formula & symmetry & method & remark & result \\
\hline
monoclinic LaYSe4 & #12 & DFT (LDA) & doubtful: it includes the strain energy of another functional's geometry & enthalpy of mixing ΔH_mix from the C2/m end members LaSe2 and YSe2 24.14 meV atom⁻¹ \\
trigonal Hf3SSe4Te & #156 & vdW-DF3-opt1 & doubtful: it includes the strain energy of another functional's geometry & enthalpy of formation -1.32 eV/atom \\